amorphous oxide of In and Zn in the atomic ratio 1:3, O atom (bonded to 2 In and 2 Zn; 2.11 Å from the defect) at an O vacancy holding two H (charge +2; as one H on metal and a hydroxyl; the missing O was bonded to 1 In and 3 Zn; nearest metals Zn at 2.0 Å, Zn at 2.3 Å, Zn at 2.4 Å, In at 2.4 Å and Zn at 3.2 Å) by LAK on r2SCAN geometries (remark: such values missed their lab check; a learned potential made the glass) → ¹⁷O C_Q -1.14 MHz
the reaction Ru(tmm)(CO)* → Ru(tmm)* + CO* on Ru(0001), tmm: trimethylenemethane by r2SCAN+rVV10//rev-vdW-DF2 (remark: the same calculation in rev-vdW-DF2 missed its lab check) → E<sub>TS</sub> − E<sub>IS</sub>, with the adsorbed reactant as initial state 0.53 eV
gas-phase electron-impact dissociative ionization e + CBr<sub>2</sub>I<sub>2</sub> → CBr<sub>2</sub>I⁺ + I + 2e by r2SCAN-D4//ωB97X-D3(BJ) → thermochemical threshold E<sub>th</sub>(0 K) 9.06 eV
α-cristobalite SiO2(101) with 4.9 single silanols per nm², etch step (*CH2)SiF2(CH3) + HCl(g) → *CH3 + SiClF2(CH3)(g) (HCl breaking the last Si-C back bond), 1.63 nm² cell by RPBE//r2SCAN+rVV10 (remark: r2SCAN+rVV10 missed its lab check on barriers) → activation barrier relative to the adsorbed reactants 1.91 eV, transition-state energy relative to the separated reactants 1.82 eV, energy barrier for the back reaction from the adsorbed product complex 2.64 eV
In-Ga-Zn oxide (amorphous, 10:1:1 metal atomic ratio), O atom (bonded to 4 In; 2.97 Å from the defect) at interstitial H (charge +1; as a hydroxyl; nearest metals In at 2.7 Å, In at 2.7 Å, In at 2.8 Å, In at 2.8 Å and In at 2.9 Å) by r²SCAN (remark: such values missed their lab check; a learned potential made the glass) → ¹⁷O C_Q 1.38 MHz, asymmetry parameter η of the electric field gradient tensor 0.78
Al(C<sub>2</sub>H<sub>5</sub>)I<sub>2</sub>(ads) → Al(C<sub>2</sub>H<sub>5</sub>)I(ads) + I(ads) on Al-terminated Al<sub>3</sub>Ta(110) by rev-vdW-DF2 (remark: this method missed its lab check) → E<sub>TS</sub> − E<sub>IS</sub>, with the adsorbed reactant as initial state 0.32 eV, E<sub>TS</sub> relative to the gas-phase reactant -1.94 eV
reaction TiF4* + Al* → TiF3* + AlF* on Al-terminated γ-TiAl(110) by harmonic transition-state theory on optB88-vdW//rev-vdW-DF2 (remark: the same calculation in rev-vdW-DF2 missed its lab check on barriers; the saddle is only one stage's, and another may be higher; DFT didn't follow the whole path) → log10 of the forward reaction rate per site in s⁻¹ at unit coverages and 200 °C 8.4, log10 of the forward reaction rate per site in s⁻¹ at unit coverages and 300 °C 9.2, log10 of the forward reaction rate per site in s⁻¹ at unit coverages and 400 °C 9.7, log10 of the backward rate constant in site⁻¹ s⁻¹ at 300 °C and unit coverages 8.8
amorphous In-Ga-Zn oxide (In:Ga:Zn = 1:3:6), O atom (neighbours Zn at 1.88 Å (which has 4 O), Zn at 2.00 Å (5 O), Zn at 2.05 Å (4 O), In at 2.16 Å (6 O)), defect-free, quenched sample 4, rearranged to a lower form, 1 eV broadening, energy scale calibrated to ZnO's measured peak by r2SCAN with half a core hole (remark: such values missed their lab check; a learned potential made the glass) → photon energy at which the O K-edge absorption cross section first reaches 0.25 Mb 531.95 eV, O K-edge absorption centroid position in the 528–548 eV window 538.95 eV, O K-edge NEXAFS peak position (1st of 3) 534.5 eV, energy of the 2nd of 3 maxima in the oxygen K-edge X-ray absorption spectrum 536.5 eV, hν at O K-edge XAS peak 3 of 3 545.0 eV
CCC adsorbed on Si-terminated IrSi(011) (axes b < a < c) by rev-vdW-DF2 (remark: this method missed its lab check) → formation energy relative to CH<sub>4</sub>(g) and H<sub>2</sub>(g) 6.32 eV
Pd (Fm-3m, no. 225), O–vacancy complex, O next to 3 Pd, including the vacancy's formation, O taken from H2O with release of H2 by RPBE on rescaled r2SCAN geometries (remark: not checked against measurements; run without spin, though r2SCAN would give the crystal moments) → heat of solution without zero-point correction 3.57 eV, ZPE-corrected solution energy (ZPE from r2SCAN) 3.35 eV
CH3Cl adsorbed on Si-terminated MnP-type RhSi(011) (axes b < a < c) by rev-vdW-DF2 → minimum adsorbate–surface Cl–Si distance 2.67 Å, largest C-H bond length inside the adsorbate 1.10 Å, d(C–Cl) in the adsorbate 1.81 Å
indium-doped zinc blende Al<sub>0.75</sub>Sc<sub>0.25</sub>N, 8.33 at.% on the cation sublattice, stress-free, one quasi-random Al32Sc12In4N48 cell by r²SCAN (remark: not checked against measurements) → a-axis lattice constant 4.545 Å
ZnInGaO<sub>4</sub> (zinc indium gallium oxide) (R3m, no. 160), Re-for-Ga substitution by r²SCAN (remark: the spin is unsure) → unpaired electron number in the q = +4 state 0.0, unpaired electron number in the q = +3 state 1, unpaired electron number in the q = +2 state 2, unpaired electron number in the q = +1 state 3, unpaired electron number in the q = 0 state 4, m<sub>loc</sub>(Re), q = +3, PAW-sphere projection 0.75 Bohr magnetons
gas-phase dissociation Al(EtCp)Me → Al(EtCp) + CH3 by B2GP-PLYP-D3(BJ)//ωB97X-D3(BJ) (remark: not checked against measurements) → bond dissociation energy (BDE) at 0 K 1.01 eV
wurtzite AlN with Be on 12.5% of the cation sites and Ge on 12.5% of the cation sites, stress-free, one quasi-random Al36Be6Ge6N48 cell, single domain by r2SCAN+rVV10 (remark: this method missed its lab check) → d33 4.3 pm/V, d31 -1.8 pm/V, d15 -2.3 pm/V, effective piezoelectric coefficient d33,f of a clamped film along c 3.34 pm/V
amorphous Si<sub>3</sub>N<sub>4</sub>, surface groups: 4.3 NH<sub>2</sub>/nm² + 4.3 NH/nm², bis(tert-butylimido)bis(dimethylamido)molybdenum adsorbed, 2.33 nm² cell by ωB97M-V//r2SCAN+rVV10 (remark: not checked against measurements; one patch of a glass that a learned potential made; the slab has a lower form) → adsorption energy of the intact molecule, negative when bound -1.21 eV
gaseous ReCl4 by ωB97M-V//PBE0-D3(BJ) (remark: a ground state's spin is unsure) → ground-state 2S+1 4
gas-phase reaction Sr(Me-amd)2 + H2O → Sr(OH)(Me-amd) + HMe-amd, Me-amd: N,N'-dimethylacetamidinato by transition-state theory on ωB97M(2)//PBE0-D3(BJ) (remark: not checked against measurements; the saddle lies below the separated products; the reactants first form a complex; the barrier from the reactants' complex may be much higher) → common logarithm of the pseudo-unimolecular rate constant in s⁻¹ at 200 °C with the co-reactant at 100 Pa 5.4, common logarithm of the pseudo-unimolecular rate constant in s⁻¹ at 300 °C with the co-reactant at 100 Pa 6.1, common logarithm of the pseudo-unimolecular rate constant in s⁻¹ at 400 °C with the co-reactant at 100 Pa 6.6
gas-phase electron-impact dissociative ionization AlH<sub>2</sub>(CF<sub>3</sub>) + e⁻ → AlH(CF<sub>3</sub>)⁺ (rearranged) + H + 2e⁻ by r2SCAN-D4//ωB97X-D3(BJ) (remark: not checked against measurements) → thermochemical threshold E<sub>th</sub>(0 K) 9.72 eV
a-SiN:H with 20 at.% H (Si<sub>44</sub>N<sub>62</sub>H<sub>26</sub> model), one Ne atom, at one cell's bottleneck, in a ring of 9 Si and 9 N atoms, centred 1.43 Å from the nearest atom of the undisturbed glass, closest contact Ne to H 1.96 Å by transition-state theory on r2SCAN+rVV10 (remark: not checked against measurements; the glass is a bond-switching model; uncertain by an order of magnitude or more; a real film may be far more permeable) → log10 permeability coefficient (mol m⁻¹ s⁻¹ Pa⁻¹) for that cell at 25 °C, dilute gas -28.7, log10 permeability coefficient (mol m⁻¹ s⁻¹ Pa⁻¹) for that cell at 200 °C, dilute gas -23.2, log10 permeability coefficient (mol m⁻¹ s⁻¹ Pa⁻¹) for that cell at 400 °C, dilute gas -20.5
amorphous In-Ga-Zn oxide (In:Ga:Zn = 1:3:2), Ga atom (neighbours O at 1.84, 1.84 and 1.87 Å; nearest metal Zn at 2.79 Å; 1.93 Å from the defect) with the most spin in its sphere at an O vacancy holding one H (charge 0; as H on metal; the missing O was bonded to 2 Ga and 1 Zn; nearest metals Zn at 1.4 Å, Ga at 1.9 Å, Ga at 2.3 Å, Zn at 3.1 Å and Zn at 3.7 Å) by HSE06 on r2SCAN geometries (remark: not checked against measurements; a learned potential made the glass; this method's Ga and In couplings were 30 to 70% too small in two measured radicals; the isotropic part lacks core polarization; this form is never the stable one in HSE06) → isotropic average Tr(A)/3 of the ⁶⁹Ga hyperfine tensor 1448 MHz, principal hyperfine parameter A<sub>ii</sub>(⁶⁹Ga), smallest by absolute value 1371 MHz, ⁶⁹Ga HFC tensor principal value of intermediate magnitude 1374 MHz, ⁶⁹Ga HFC tensor principal value of greatest magnitude 1599 MHz
hydrogen-terminated germanium (110) with one hydrogen atom on each outermost germanium atom, surface Ge atom (bonded to 4 Ge; 2.0 Å below the surface's top heavy atom; one of 12 alike) by PBEsol ΔSCF on r2SCAN+rVV10 geometries (remark: a 3p hole stands in for the 3d one) → Ge 3d5/2 BE (vs. E<sub>vac</sub>, one-point calibration to experiment) 33.75 eV, ΔBE(Ge 3d5/2) vs. the substrate peak 0.04 eV
tetragonal P42/nmc phase of HfO<sub>2</sub> with Sc on 6.25% of the cation sublattice, 1.56% of O sites vacant for charge compensation and a further 1.56% vacant without compensation, stress-free, one quasi-random Hf30Sc2O62 cell by r2SCAN+rVV10 (remark: the tetragonal cell is distorted, and is tetragonal only on average) → Sc effective coordination number 5.6, mean bond length at Sc sites 2.170 Å, Hf effective coordination number 6.5, mean bond length at Hf sites 2.129 Å, O effective coordination number 3.4, mean bond length at O sites 2.132 Å
bare Mo(110) surface, reaction [C5H7O2]* + MoCp2H2 → H* + [C5H7O2]MoH(C5H5)2* (MoCp2H2 = bis(cyclopentadienyl)dihydridomolybdenum) at a full inhibitor layer of acetylacetone (enol) (bound by Hacac → C5H7O2* + ½ H2; 3.3 per nm²), less one molecule per cell,, 1.54 nm² cell, gas at 10 Pa by transition-state theory on r2SCAN+rVV10 (remark: not checked against measurements; from a constrained structure, not a true saddle; with estimated vibrations) → log10 of the frequency factor for reaction of the adsorbed molecule in s⁻¹ at 250 °C 11.9, common logarithm of the forward reaction rate coefficient (per second, from the adsorbed state) at 250 °C -35.9